Relaxed structures from a DFT study of interstitial Cu in Ga7AlAs8 (F-43m)

They can include metastable forms and reference structures, such as a clean host or a free molecule. Learned potentials proposed many of the starting structures, and made any amorphous part.

A periodic cell (Al4As32CuGa28, charge +1), relaxed in r2SCAN:
65
Lattice="0 11.3396 0 -11.3396 0 0 0 0 11.3396" pbc="T T T"
Al -5.671 -0.001 0.007
Al 0.001 5.666 0.007
Ga -11.335 11.335 0
As -7.092 1.42 1.408
As -1.407 1.415 1.42
As -9.917 4.246 1.407
As -4.213 4.225 1.385
As -7.099 7.114 1.398
As -1.408 7.101 1.403
As -9.915 9.923 1.421
As -4.235 9.93 1.402
Ga -8.494 0.003 2.832
Ga -2.837 0.006 2.828
Ga -11.333 2.842 2.831
Ga -5.665 2.8 2.832
Ga -8.531 5.666 2.836
Ga -2.791 5.677 2.829
Ga -11.329 8.498 2.828
Ga -5.657 8.546 2.829
Cu -5.667 5.603 2.87
As -9.939 1.398 4.242
As -1.406 9.93 4.229
As -4.244 1.415 4.261
As -7.128 4.21 4.29
As -1.414 4.245 4.255
As -9.92 7.09 4.259
As -4.234 7.107 4.275
As -7.091 9.922 4.255
Ga -8.567 2.764 5.726
Ga -2.828 2.833 5.673
Al -5.677 5.661 5.689
Ga 0.001 5.668 5.662
Ga -8.505 8.509 5.672
Ga -2.78 8.553 5.703
Ga -5.668 11.336 5.662
Al -0.006 11.33 5.677
As -7.071 1.408 7.098
As -1.413 1.418 7.087
As -9.925 4.263 7.094
As -4.244 4.251 7.081
As -7.088 7.092 7.08
As -1.408 7.081 7.09
As -9.918 9.924 7.088
As -4.255 9.925 7.087
Ga -2.83 0.003 8.499
Ga -11.336 2.83 8.502
Ga -5.66 2.845 8.503
Ga -8.492 5.675 8.503
Ga -2.84 5.672 8.498
Ga -11.33 8.505 8.503
Ga -5.665 8.496 8.497
Ga -8.505 11.337 8.507
As -9.925 1.413 9.923
As -4.265 1.403 9.915
As -7.088 4.248 9.919
As -1.405 4.267 9.906
As -9.929 7.071 9.919
As -4.243 7.094 9.92
As -7.068 9.927 9.91
As -1.409 9.927 9.913
Ga -8.505 2.833 11.33
Ga -2.78 2.787 11.274
Ga -5.663 5.67 11.309
Ga -8.538 8.544 11.282
Ga -2.824 8.513 11.328

A periodic cell (Al4As32CuGa28, charge -1), relaxed in r2SCAN with forces of up to 0.13 eV/Å left:
65
Lattice="0 11.3396 0 -11.3396 0 0 0 0 11.3396" pbc="T T T"
Al -0.003 5.667 0.002
Ga -2.826 8.492 0.008
As -7.135 1.36 1.368
As -1.408 1.438 1.405
As -4.267 4.242 1.383
As -9.915 4.261 1.401
As -7.072 7.105 1.412
As -1.439 7.052 1.44
As -9.93 9.913 1.406
As -4.239 9.935 1.397
Ga -2.821 0.011 2.819
Ga -11.315 2.835 2.837
Ga -5.739 2.775 2.763
Ga -8.504 5.683 2.818
Ga -5.668 8.546 2.835
Ga -0.007 8.495 2.826
Ga -8.548 11.313 2.849
Ga -2.882 5.656 2.878
As -7.091 4.253 4.241
As -9.917 7.101 4.244
As -7.091 9.946 4.242
As -1.399 9.936 4.237
As -9.921 1.412 4.254
As -4.248 1.427 4.25
Cu -4.242 4.14 4.272
As -1.383 4.239 4.266
As -4.273 7.145 4.274
Ga -5.67 0.002 5.67
Ga -8.513 2.84 5.661
Ga -2.752 2.763 5.746
Ga -11.321 5.67 5.674
Al -5.679 5.684 5.675
Ga -8.494 8.507 5.667
Ga -2.836 8.548 5.668
Al -11.315 11.318 5.668
As -7.082 1.429 7.08
As -1.36 1.353 7.141
As -9.908 4.263 7.088
As -4.24 4.25 7.085
As -7.09 7.089 7.091
As -1.412 7.105 7.071
As -9.906 9.918 7.082
As -4.244 9.947 7.093
Ga -8.497 0.005 8.497
Ga -11.32 2.836 8.51
Ga -5.662 2.838 8.509
Ga -8.52 5.666 8.52
Ga -2.82 5.682 8.501
Ga -11.331 8.507 8.503
Ga -5.667 8.506 8.496
Ga -2.849 11.309 8.551
As -9.915 1.421 9.919
As -4.254 1.412 9.919
As -7.087 4.261 9.905
As -1.403 4.262 9.913
As -9.929 7.089 9.928
As -4.244 7.098 9.918
As -7.081 9.92 9.907
As -1.404 9.911 9.934
Ga -11.336 0.003 11.338
Ga -8.506 2.836 11.323
Ga -2.84 2.837 11.313
Ga -5.676 5.67 11.32
Ga -8.504 8.508 11.329
Al -5.669 11.322 11.318

A periodic cell (Al4As32CuGa28, charge -1, atomic moments summing to 1.1 μB), relaxed in r2SCAN:
65
Lattice="0 11.3396 0 -11.3396 0 0 0 0 11.3396" pbc="T T T"
Ga -0.008 0 0.008
Ga -8.505 8.496 0
As -7.121 1.378 1.367
As -1.424 1.415 1.423
As -9.922 4.25 1.399
As -4.25 4.256 1.389
As -7.097 7.086 1.427
As -1.398 7.096 1.4
As -9.917 9.924 1.407
As -4.248 9.925 1.403
Ga -11.331 2.825 2.826
Ga -5.725 2.792 2.766
Ga -8.54 5.66 2.845
Ga -2.828 5.699 2.825
Ga -11.333 8.513 2.836
Ga -5.678 8.518 2.826
Ga -8.524 11.329 2.844
Ga -2.845 11.321 2.844
As -4.243 1.431 4.246
As -7.084 4.26 4.233
As -7.081 9.938 4.244
As -1.404 9.926 4.247
As -9.92 1.42 4.253
Cu -4.234 4.141 4.264
As -1.394 4.253 4.251
As -9.925 7.105 4.254
As -4.26 7.119 4.259
Ga -5.674 0.01 5.673
Ga -8.502 2.835 5.666
Ga -2.756 2.777 5.736
Ga -11.337 5.683 5.681
Al -5.676 5.677 5.676
Ga -8.499 8.514 5.666
Ga -2.826 8.518 5.677
Al -11.312 11.315 5.663
As -7.09 1.421 7.089
As -1.357 1.369 7.13
As -9.908 4.265 7.077
As -4.232 4.255 7.082
As -7.085 7.097 7.086
As -1.426 7.086 7.096
As -9.913 9.913 7.088
As -4.244 9.937 7.079
Ga -11.309 2.845 8.514
Ga -5.667 2.834 8.501
Ga -8.509 5.674 8.508
Ga -2.846 5.661 8.536
Ga -5.666 8.515 8.499
Ga -0.001 8.496 8.505
Ga -8.511 11.331 8.512
Ga -2.846 11.326 8.526
As -9.923 1.413 9.925
As -4.253 1.42 9.92
As -7.078 4.264 9.907
As -1.4 4.251 9.92
As -9.924 7.086 9.924
As -4.254 7.105 9.924
As -7.086 9.915 9.915
As -1.407 9.923 9.92
Ga -8.512 2.843 11.312
Ga -2.826 2.826 11.329
Al -11.333 5.656 11.332
Ga -5.684 5.684 11.334
Ga -2.837 8.511 11.334
Al -5.664 11.319 11.316

A periodic cell (Al4As32CuGa28, charge -3), relaxed in r2SCAN with forces of up to 0.12 eV/Å left:
65
Lattice="0 11.3396 0 -11.3396 0 0 0 0 11.3396" pbc="T T T"
Ga -0.017 0.004 0.017
Ga -8.5 8.485 0.01
As -7.106 1.385 1.353
As -1.441 1.4 1.442
As -9.935 4.237 1.378
As -4.25 4.261 1.366
As -7.116 7.066 1.449
As -1.405 7.082 1.409
As -9.912 9.929 1.397
As -4.254 9.919 1.385
Ga -11.336 2.818 2.833
Ga -5.719 2.811 2.782
Ga -11.333 8.515 2.831
Ga -5.69 8.525 2.827
Ga -8.524 11.33 2.836
Ga -8.6 5.633 2.871
Ga -2.856 5.681 2.852
Ga -2.877 11.28 2.876
As -9.913 1.42 4.244
As -4.24 1.438 4.241
As -7.104 4.27 4.221
As -7.078 9.953 4.236
Cu -4.232 4.156 4.252
As -1.37 4.258 4.251
As -9.935 7.128 4.261
As -4.258 7.164 4.257
As -1.384 9.92 4.253
Al -5.634 5.642 5.634
Ga -5.669 0.015 5.669
Ga -8.506 2.84 5.659
Ga -2.776 2.799 5.727
Ga -11.338 5.683 5.691
Ga -8.492 8.519 5.667
Ga -2.828 8.526 5.689
Al -11.296 11.311 5.661
As -7.09 1.427 7.089
As -1.345 1.38 7.111
As -9.896 4.275 7.073
As -4.22 4.267 7.103
As -7.055 7.086 7.054
As -1.449 7.067 7.113
As -9.911 9.907 7.089
As -4.236 9.953 7.078
Ga -11.298 2.843 8.51
Ga -5.66 2.839 8.505
Ga -8.501 5.681 8.501
Ga -5.667 8.518 8.49
Ga -0.011 8.482 8.501
Ga -8.517 11.323 8.52
Ga -2.836 11.328 8.525
Ga -2.869 5.634 8.596
As -9.923 1.415 9.925
As -4.244 1.42 9.913
As -1.379 4.239 9.934
As -7.074 4.274 9.896
As -9.917 7.09 9.919
As -4.259 7.128 9.934
As -7.084 9.908 9.913
As -1.397 9.927 9.913
Ga -8.508 2.842 11.301
Ga -2.831 2.818 11.335
Al -11.329 5.659 11.329
Ga -5.693 5.685 11.336
Ga -2.83 8.513 11.335
Al -5.661 11.315 11.301

A periodic cell (Al4As32CuGa28, charge -2, atomic moments summing to 0.5 μB), relaxed in r2SCAN with forces of up to 0.14 eV/Å left:
65
Lattice="0 11.3396 0 -11.3396 0 0 0 0 11.3396" pbc="T T T"
Ga -0.006 0.002 0.006
Al -0.002 5.664 0
Ga -2.829 8.496 0.009
As -7.13 1.364 1.359
As -1.417 1.429 1.414
As -4.264 4.248 1.375
As -9.92 4.256 1.392
As -7.088 7.094 1.423
As -1.433 7.056 1.436
As -9.925 9.918 1.403
As -4.24 9.933 1.394
Ga -11.324 2.832 2.834
Ga -5.735 2.784 2.764
Ga -8.539 5.666 2.84
Ga -5.677 8.539 2.829
Ga -0.007 8.498 2.828
Ga -8.541 11.315 2.848
Ga -2.841 11.332 2.84
Ga -2.885 5.653 2.882
As -4.242 1.439 4.246
As -7.087 4.261 4.227
As -9.923 7.114 4.249
As -7.081 9.95 4.24
As -1.394 9.934 4.239
As -9.917 1.421 4.25
Cu -4.246 4.12 4.279
As -1.379 4.243 4.266
As -4.27 7.154 4.269
Ga -5.67 0.013 5.67
Ga -8.506 2.844 5.658
Ga -2.752 2.768 5.749
Ga -11.328 5.678 5.68
Al -5.66 5.666 5.659
Ga -8.491 8.51 5.666
Ga -2.83 8.541 5.675
Al -11.305 11.313 5.662
As -7.086 1.433 7.083
As -1.347 1.354 7.139
As -9.902 4.269 7.078
As -4.227 4.256 7.084
As -7.077 7.086 7.077
As -1.423 7.096 7.085
As -9.906 9.912 7.083
As -4.241 9.95 7.081
Ga -11.307 2.842 8.512
Ga -5.661 2.841 8.504
Ga -8.515 5.67 8.514
Ga -2.841 5.667 8.533
Ga -5.667 8.511 8.492
Ga 0 8.497 8.504
Ga -8.506 11.336 8.506
Ga -2.849 11.312 8.544
As -9.918 1.418 9.921
As -4.251 1.42 9.916
As -7.079 4.267 9.901
As -1.393 4.258 9.916
As -9.926 7.089 9.925
As -4.249 7.113 9.922
As -7.082 9.915 9.908
As -1.403 9.915 9.928
Ga -8.509 2.841 11.312
Ga -2.834 2.834 11.32
Ga -5.683 5.678 11.325
Ga -8.504 8.499 11.338
Al -5.665 11.318 11.309

A periodic cell (Al4As32CuGa28, atomic moments summing to 0.5 μB), relaxed in r2SCAN:
65
Lattice="0 11.3396 0 -11.3396 0 0 0 0 11.3396" pbc="T T T"
Al -0.002 5.662 0
Ga -2.831 8.498 0
As -7.139 1.36 1.375
As -1.404 1.437 1.403
As -4.263 4.244 1.401
As -9.909 4.262 1.409
As -7.075 7.105 1.406
As -1.418 7.078 1.42
As -9.926 9.918 1.411
As -4.238 9.932 1.408
Ga -2.816 0.017 2.814
Ga -11.321 2.838 2.827
Ga -5.738 2.768 2.756
Ga -8.494 5.689 2.817
Ga -2.845 5.681 2.842
Ga -5.667 8.528 2.826
Ga 0.001 8.501 2.832
Ga -8.536 11.318 2.857
As -7.075 4.252 4.239
As -9.916 7.091 4.248
As -7.082 9.931 4.25
As -1.41 9.933 4.237
As -9.927 1.42 4.256
As -4.248 1.425 4.253
Cu -4.238 4.14 4.27
As -1.402 4.241 4.265
As -4.272 7.109 4.27
Ga -5.677 0.007 5.677
Ga -8.503 2.837 5.664
Ga -2.744 2.755 5.748
Ga -11.327 5.678 5.675
Al -5.701 5.698 5.699
Ga -8.499 8.507 5.667
Ga -2.829 8.529 5.665
Al -11.322 11.319 5.664
As -7.089 1.427 7.086
As -1.365 1.351 7.148
As -4.238 4.249 7.071
As -9.913 4.256 7.082
As -7.107 7.097 7.108
As -1.408 7.107 7.074
As -9.909 9.92 7.083
As -4.25 9.931 7.083
Ga -8.501 0.002 8.5
Ga -11.319 2.841 8.513
Ga -5.667 2.836 8.5
Ga -8.522 5.665 8.521
Ga -2.818 5.689 8.49
Ga -11.327 8.509 8.504
Ga -5.668 8.509 8.501
Ga -2.858 11.315 8.54
As -9.919 1.413 9.922
As -4.259 1.421 9.925
As -7.082 4.257 9.912
As -1.411 4.262 9.908
As -9.931 7.087 9.932
As -4.248 7.091 9.915
As -7.084 9.922 9.911
As -1.41 9.914 9.927
Ga -8.509 2.84 11.322
Ga -2.829 2.839 11.319
Ga -5.675 5.678 11.325
Ga -8.505 8.511 11.328
Ga -11.338 11.338 11.337
Al -5.666 11.322 11.324

A periodic cell (Al4As32CuGa28, charge +1), relaxed in r2SCAN:
65
Lattice="0 11.3396 0 -11.3396 0 0 0 0 11.3396" pbc="T T T"
Al -5.642 0.024 0.032
Ga -0.009 0.005 0.006
Ga -5.671 5.662 0.006
Ga -8.513 8.505 0.039
Al -0.052 5.612 0.05
As -7.092 1.421 1.414
As -1.423 1.422 1.419
As -9.914 4.242 1.425
As -4.249 4.25 1.419
As -7.084 7.081 1.419
As -1.424 7.095 1.42
As -9.934 9.932 1.423
As -4.247 9.916 1.418
Ga -8.507 0.007 2.831
Ga -2.835 0.001 2.834
Ga -5.668 2.833 2.83
Ga 0.001 2.829 2.839
Ga -8.508 5.672 2.833
Ga -2.838 5.673 2.836
Ga -5.669 8.506 2.831
Ga 0 8.503 2.834
As -4.252 1.418 4.249
As -7.095 4.246 4.241
As -1.42 4.25 4.247
As -9.937 7.074 4.25
As -7.078 9.937 4.24
As -1.42 9.917 4.247
As -9.922 1.412 4.259
As -4.257 7.091 4.253
Al -0.029 0.018 5.646
Al -5.631 5.619 5.63
Ga -8.499 8.503 5.614
Ga -5.667 0.007 5.663
Ga -8.507 2.837 5.666
Ga -2.831 2.831 5.665
Ga -0.009 5.664 5.667
Ga -2.835 8.505 5.665
As -7.054 7.066 7.046
As -7.079 1.426 7.077
As -1.416 1.42 7.088
As -4.243 4.244 7.091
As -9.931 4.251 7.08
As -1.426 7.08 7.08
As -9.928 9.93 7.074
As -4.244 9.936 7.074
Ga -8.507 0.045 8.501
Ga -2.835 0.007 8.502
Ga -5.67 2.838 8.504
Ga 0 2.834 8.503
Ga -8.51 5.639 8.502
Ga -2.84 5.673 8.505
Cu -8.487 8.426 8.521
Ga -5.623 8.506 8.495
Ga -0.047 8.503 8.509
As -9.937 1.419 9.932
As -4.26 1.414 9.918
As -1.428 4.244 9.91
As -7.086 4.252 9.926
As -4.258 7.076 9.932
As -7.073 9.941 9.931
As -1.428 9.932 9.93
As -9.97 7.055 9.962
Ga -8.507 2.834 11.334
Ga -2.841 2.832 11.335
Ga -2.838 8.502 11.335

A periodic cell (Al4As32CuGa28, charge +1), relaxed in r2SCAN with forces of up to 0.17 eV/Å left:
65
Lattice="0 11.3396 0 -11.3396 0 0 0 0 11.3396" pbc="T T T"
Ga -5.66 5.662 0.002
Ga -11.329 11.334 0.005
As -4.158 9.91 1.339
As -1.392 1.434 1.404
As -7.092 1.469 1.374
As -9.904 4.247 1.404
As -4.225 4.256 1.402
As -7.071 7.093 1.407
As -1.398 7.076 1.408
As -9.903 9.913 1.406
Cu -5.992 10.951 2.516
Ga -8.544 0.004 2.845
Ga -2.786 0 2.813
Ga -11.316 2.838 2.827
Ga -5.653 2.864 2.818
Ga -8.482 5.664 2.814
Ga -2.82 5.67 2.826
Ga -11.332 8.509 2.817
Ga -5.618 8.459 2.824
As -4.266 1.383 4.223
As -1.412 4.241 4.236
As -7.075 4.258 4.239
As -9.945 7.047 4.217
As -1.397 9.919 4.24
As -9.917 1.427 4.265
As -4.224 7.077 4.265
As -7.121 9.867 4.338
Ga -2.83 2.819 5.644
Ga -8.483 2.844 5.659
Ga -0.003 5.648 5.668
Al -5.663 5.662 5.659
Ga -8.58 8.4 5.709
Ga -2.804 8.505 5.663
Al -11.331 11.33 5.661
Ga -5.665 11.332 5.698
As -7.076 1.428 7.083
As -1.408 1.414 7.062
As -4.237 4.243 7.057
As -9.904 4.25 7.078
As -7.067 7.072 7.086
As -1.397 7.086 7.081
As -9.915 9.919 7.078
As -4.225 9.915 7.081
Ga -2.819 0.007 8.487
Ga -11.336 2.834 8.476
Ga -5.646 2.839 8.487
Ga -8.497 5.668 8.502
Ga -2.818 5.651 8.472
Ga -11.316 8.495 8.503
Ga -5.66 8.514 8.487
Ga -8.483 11.33 8.482
As -9.937 1.385 9.884
As -4.22 1.437 9.903
As -7.062 4.252 9.906
As -1.395 4.256 9.899
As -9.906 7.081 9.927
As -4.265 7.051 9.881
As -7.073 9.922 9.906
As -1.396 9.932 9.903
Ga -8.557 2.86 11.248
Ga -2.764 8.41 11.234
Al -5.642 0.018 11.274
Ga -2.805 2.847 11.32
Al -11.323 5.66 11.329
Ga -8.481 8.506 11.323

A periodic cell (Al4As32CuGa28, atomic moments summing to 0.5 μB), relaxed in r2SCAN:
65
Lattice="0 11.3396 0 -11.3396 0 0 0 0 11.3396" pbc="T T T"
Al -5.674 0.008 0
Ga -8.515 2.85 0.041
Al -11.328 5.652 0.043
Ga -5.663 5.685 0.007
Ga -8.488 8.509 0.004
As -7.053 1.445 1.422
As -1.423 1.41 1.387
As -4.216 4.288 1.413
As -7.089 7.083 1.43
As -1.388 7.12 1.421
As -4.307 9.869 1.392
As -9.886 9.954 1.415
As -9.97 4.204 1.49
Ga -2.895 11.288 2.732
Ga -8.453 0.017 2.84
Ga -5.642 2.886 2.823
Ga -8.516 5.66 2.836
Ga -2.821 5.725 2.838
Ga -11.297 8.538 2.828
Ga -0.065 2.756 2.948
Ga -5.688 8.474 2.879
As -9.86 1.393 4.3
As -4.242 1.441 4.256
As -7.063 4.281 4.255
As -1.426 4.32 4.284
As -9.898 7.111 4.254
As -4.245 7.094 4.278
As -7.065 9.933 4.266
As -1.399 9.941 4.261
Cu -1.631 1.212 4.449
Ga -5.651 0.008 5.683
Ga -8.452 2.849 5.678
Ga -2.884 2.961 5.739
Ga -11.321 5.718 5.683
Al -5.674 5.695 5.689
Ga -8.483 8.514 5.682
Ga -2.823 8.517 5.678
Al -11.25 11.299 5.737
As -7.059 1.429 7.105
As -1.394 1.44 7.09
As -9.892 4.278 7.073
As -7.078 7.104 7.102
As -1.403 7.111 7.104
As -9.89 9.885 7.148
As -4.232 9.936 7.096
As -4.303 4.299 7.16
Ga -8.481 0.008 8.518
Ga -2.821 0.018 8.51
Ga -11.298 2.874 8.507
Ga -8.494 5.685 8.519
Ga -2.823 5.696 8.521
Ga -5.656 8.519 8.509
Ga -5.687 2.826 8.565
Ga -11.336 8.481 8.56
As -9.9 1.435 9.926
As -4.242 1.418 9.939
As -1.397 4.274 9.923
As -4.243 7.101 9.931
As -7.073 9.929 9.928
As -1.406 9.935 9.927
As -7.098 4.265 9.954
As -9.913 7.068 9.964
Ga -11.32 0.007 11.327
Ga -2.824 2.852 11.322
Ga -2.822 8.508 11.335

A periodic cell (Al4As32CuGa28, atomic moments summing to 0.6 μB), relaxed in r2SCAN with forces of up to 0.19 eV/Å left:
65
Lattice="0 11.3396 0 -11.3396 0 0 0 0 11.3396" pbc="T T T"
Ga -11.313 0 0.006
Al -5.647 0.003 0.017
Ga -8.485 2.834 0.005
Ga -2.814 2.838 0.007
Al -11.323 5.662 0.018
Ga -5.662 5.653 0.042
Ga -8.499 8.503 0.015
Ga -2.79 8.511 0.029
As -7.066 1.422 1.427
As -1.381 1.427 1.411
As -9.896 4.25 1.421
As -4.224 4.252 1.431
As -7.066 7.097 1.423
As -1.392 7.083 1.433
As -9.903 9.931 1.425
As -4.225 9.927 1.426
Ga -8.505 0.019 2.841
Ga -11.318 2.841 2.841
Ga -5.654 2.842 2.835
Ga -8.474 5.657 2.83
Ga -2.819 5.675 2.847
Ga -11.329 8.509 2.834
Ga -5.647 8.504 2.841
Ga -2.783 11.334 2.822
As -4.185 1.445 4.224
As -9.926 7.058 4.221
As -9.914 1.425 4.27
As -7.059 4.256 4.26
As -1.388 4.266 4.254
As -4.239 7.09 4.263
As -7.071 9.933 4.252
As -1.393 9.924 4.262
Ga -5.609 0.094 5.631
Ga -8.565 8.474 5.64
Al -11.335 0.012 5.68
Ga -8.499 2.855 5.673
Ga -2.795 2.854 5.679
Ga -11.33 5.666 5.688
Al -5.644 5.674 5.678
Ga -2.813 8.498 5.671
Cu -6.748 9.715 6.939
As -1.408 1.422 7.101
As -7.065 1.451 7.089
As -9.903 4.267 7.096
As -4.224 4.258 7.093
As -7.075 7.081 7.109
As -1.391 7.093 7.091
As -9.925 9.92 7.095
As -4.213 9.921 7.107
Ga -2.821 0.018 8.544
Ga -11.31 2.826 8.51
Ga -5.651 2.856 8.52
Ga -2.775 5.641 8.506
Ga -8.506 5.671 8.542
Ga -11.334 8.504 8.524
Ga -8.473 11.326 8.501
Ga -5.579 8.403 8.633
As -9.886 1.415 9.921
As -4.248 1.43 9.942
As -1.376 4.237 9.932
As -7.062 4.267 9.938
As -9.921 7.089 9.945
As -7.056 9.904 9.938
As -1.394 9.934 9.936
As -4.16 7.019 9.989

A periodic cell (Al4As32CuGa28, charge +1), relaxed in r2SCAN:
65
Lattice="0 11.3396 0 -11.3396 0 0 0 0 11.3396" pbc="T T T"
As -9.861 9.891 1.292
As -1.382 1.403 1.414
As -7.046 1.466 1.359
As -4.216 4.242 1.396
As -9.903 4.258 1.395
As -7.032 7.052 1.428
As -1.437 7.077 1.365
As -4.236 9.926 1.398
Ga -8.385 0.022 2.766
Ga -2.836 0.009 2.816
Ga -5.638 2.845 2.818
Ga -11.319 2.855 2.815
Ga -8.492 5.658 2.82
Ga -2.82 5.668 2.82
Ga -11.332 8.407 2.774
Ga -5.628 8.504 2.823
Cu -10.73 10.752 3.36
As -4.241 1.423 4.241
As -7.063 4.25 4.228
As -1.402 4.256 4.234
As -9.905 7.071 4.239
As -4.237 7.07 4.242
As -7.057 9.916 4.229
As -9.894 1.463 4.272
As -1.46 9.904 4.265
Ga -2.835 2.857 5.647
Ga -8.5 8.519 5.641
Ga -5.635 11.323 5.645
Al -0.029 0.028 5.737
Ga -8.397 2.841 5.715
Ga -11.314 5.649 5.651
Al -5.667 5.671 5.662
Ga -2.827 8.419 5.718
As -7.03 1.382 7.102
As -1.437 1.458 7.091
As -9.893 4.236 7.064
As -4.242 4.264 7.072
As -7.082 7.104 7.056
As -1.367 7.053 7.104
As -9.908 9.928 7.072
As -4.222 9.913 7.068
Ga -2.825 0.003 8.49
Ga -11.322 2.847 8.49
Ga -5.627 2.834 8.502
Ga -8.482 5.673 8.471
Ga -2.824 5.659 8.502
Ga -11.304 8.508 8.498
Ga -5.655 8.502 8.477
Ga -8.498 11.335 8.493
As -9.905 1.427 9.896
As -4.23 1.406 9.922
As -7.062 4.26 9.889
As -1.398 4.25 9.911
As -9.907 7.065 9.906
As -4.244 7.087 9.9
As -7.062 9.928 9.896
As -1.403 9.922 9.891
Ga -11.327 0.008 11.288
Ga -2.8 2.82 11.325
Ga -8.495 2.861 11.298
Al -11.325 5.661 11.323
Ga -5.634 5.651 11.318
Ga -8.392 8.409 11.271
Ga -2.835 8.523 11.301
Al -5.651 11.333 11.323

A periodic cell (Al4As32CuGa28, charge +1), relaxed in r2SCAN with forces of up to 0.14 eV/Å left:
65
Lattice="0 11.3396 0 -11.3396 0 0 0 0 11.3396" pbc="T T T"
Ga -8.495 2.831 0.004
Ga -2.84 2.807 0.012
Al -11.336 5.661 0.008
Ga -5.673 5.653 0.004
Ga -2.826 8.497 -0.001
Ga -11.334 11.33 -0.001
Al -5.65 11.328 0.026
As -7.077 1.412 1.416
As -1.404 1.401 1.424
As -9.915 4.244 1.418
As -4.252 4.239 1.418
As -7.081 7.085 1.415
As -1.423 7.069 1.409
As -9.91 9.925 1.411
As -4.228 9.91 1.43
Ga -8.499 0.008 2.829
Ga -11.328 2.827 2.832
Ga -5.651 2.811 2.836
Ga -8.43 5.599 2.803
Ga -2.84 5.663 2.828
Ga -11.333 8.493 2.788
Ga -5.659 8.498 2.83
Ga -2.82 11.334 2.84
As -9.921 1.411 4.249
As -1.425 4.238 4.237
As -9.894 7.058 4.202
As -4.273 7.06 4.245
As -7.075 9.929 4.233
As -4.237 1.4 4.264
As -7.06 4.219 4.269
As -1.389 9.889 4.281
Al -11.328 0.021 5.683
Ga -8.51 2.823 5.666
Ga -2.827 2.828 5.673
Ga -0.012 5.612 5.666
Al -5.668 5.656 5.683
Ga -8.448 8.51 5.665
Ga -2.888 8.484 5.665
Ga -5.665 11.33 5.668
Cu -11.145 8.252 5.948
As -7.075 1.417 7.08
As -1.42 1.413 7.092
As -9.915 4.241 7.092
As -4.25 4.236 7.091
As -1.509 7.029 7.123
As -7.082 7.074 7.093
As -4.257 9.922 7.094
As -9.865 9.991 7.119
Ga -2.839 0.004 8.507
Ga -11.335 2.821 8.499
Ga -5.665 2.827 8.512
Ga -8.504 5.667 8.507
Ga -11.335 8.506 8.535
Ga -5.665 8.496 8.501
Ga -8.415 0.049 8.588
Ga -2.886 5.58 8.6
As -9.921 1.417 9.935
As -4.259 1.402 9.93
As -7.089 4.247 9.92
As -9.921 7.072 9.929
As -4.262 7.082 9.938
As -1.422 9.925 9.921
As -1.399 4.213 9.953
As -7.055 9.901 9.952
Ga -8.508 8.496 11.338

A periodic cell (Al4As32CuGa28, atomic moments summing to 0.5 μB), relaxed in r2SCAN:
65
Lattice="0 11.3396 0 -11.3396 0 0 0 0 11.3396" pbc="T T T"
Ga -2.861 2.828 0
Ga -5.675 5.671 0.014
Ga -8.513 8.523 0.002
Ga -2.83 8.486 0.003
Al -5.647 11.294 0
Ga -0.022 11.336 0.012
Ga -8.398 2.705 0.13
As -1.435 1.418 1.419
As -9.913 4.228 1.415
As -4.261 4.252 1.425
As -7.098 7.094 1.416
As -1.413 7.07 1.418
As -9.931 9.927 1.424
As -4.24 9.897 1.42
As -7.017 1.316 1.506
Ga -0.01 2.824 2.84
Ga -8.502 5.67 2.834
Ga -2.847 5.665 2.84
Ga -5.668 8.496 2.838
Ga -0.008 8.497 2.834
Ga -2.842 11.331 2.836
Ga -5.65 2.831 2.863
Ga -8.535 11.296 2.888
As -1.428 4.248 4.246
As -1.426 9.91 4.246
As -9.941 1.405 4.263
As -4.248 1.408 4.267
As -7.089 4.249 4.251
As -9.927 7.083 4.252
As -4.262 7.076 4.258
As -7.084 9.899 4.27
Ga -8.515 2.828 5.654
Ga -2.839 2.828 5.671
Al -5.674 5.654 5.668
Ga -0.023 5.671 5.657
Ga -8.51 8.489 5.676
Ga -2.846 8.5 5.666
Ga -5.677 11.335 5.674
Al -0.01 11.311 5.664
As -7.094 1.422 7.081
As -1.441 1.38 7.066
As -9.941 4.248 7.066
As -4.263 4.245 7.081
As -7.083 7.076 7.09
As -1.427 7.088 7.089
As -9.922 9.917 7.083
As -4.261 9.918 7.086
Ga -8.502 -0.001 8.495
Ga -5.668 2.822 8.504
Ga -0.061 2.813 8.472
Ga -8.522 5.696 8.499
Ga -2.86 5.673 8.494
Ga -5.672 8.504 8.507
Ga -0.015 8.522 8.503
Ga -2.86 11.328 8.515
As -9.921 1.411 9.937
As -4.268 1.402 9.928
As -7.083 4.228 9.944
As -1.453 4.248 9.918
As -9.945 7.115 9.934
As -4.265 7.085 9.924
As -7.088 9.922 9.916
As -1.431 9.927 9.922
Cu -9.735 4.075 9.977
Al -0.011 5.652 11.332
